Calculated properties

crystal	symmetry	system	theory	remark	net spin on all the In atoms [electrons]	net spin on all the O atoms [electrons]	net spin on all the S atoms [electrons]
bixbyite In2O3	Ia-3	S on O's site, charge +1, spin 1/2, about C1 symmetry	DD-PBE0 on HSE06 geometries	this charge is never the stable one	0.01	0.56	0.42